DFT results

We ran DFT-r2SCAN on palmierite-type barium orthovanadate and found that its electron effective mass m* is 2.17 m0.